First-principles data

platinum boride PtB (space group R-3m), dilute solid solution of iridium by DFT (r2SCAN) → Pt-site substitutional solution enthalpy of Ir -0.08 eV, ΔH_sol(Ir on Pt site) at saturation 0.46 eV, volume change per Ir atom substituting for Pt -0.7 Å3, E_b(Ir_Pt–vacancy) -0.11 eV